First-principles data

TaOCl3 (Immm); HSE06; theoretical E_g^dir: 4.21 eV
ScHCl (R-3m); r2SCAN; net magnetization: 0.00 μ_B/atom
LaPt2Zn2H (I4/mmm); r2SCAN; theoretical density: 10.54 g cm⁻³; energy relative to competing phases: 113 meV/atom; cohesive energy of the solid: 4.12 eV per atom; density of states at the Fermi level: 0.33 per eV per atom
Cs2LuBrF4 (P4/mmm); r²SCAN+rVV10; theoretical density: 5.00 g cm⁻³; cohesive energy of the solid: 4.85 eV per atom
zircon-type ScAsO4 (I41/amd); r2SCAN; electronic part of the relative permittivity (ε_el): 3.84; frequency of the lowest-lying optic mode at the zone centre: 96 cm⁻¹; highest phonon frequency at Γ with the non-analytical term correction: 951 cm⁻¹; mean infrared-active phonon frequency: 286 cm⁻¹
KAuO2 (Pmmm); HSE06; theoretical E_g^dir: 3.41 eV; theoretical E_g (with SOC): 2.94 eV
Ge2PoO6 (P-31m); a calculation of effective masses (r²SCAN on HSE06's structure, without spin-orbit coupling); average hole effective mass (r2SCAN): 0.61 m0; m*_DOS,e: 2.23 m0; m*_e along the lightest axis: 0.61 m0; effective electron mass m_n* in the direction of largest mass: 1.09 m0; splitting between the lowest and next conduction bands at the conduction band minimum: 0.60 eV; hole density-of-states effective mass: 0.95 m0
CsNaSb2S4 (P2/c); r²SCAN+rVV10; energy relative to competing phases: 29 meV/atom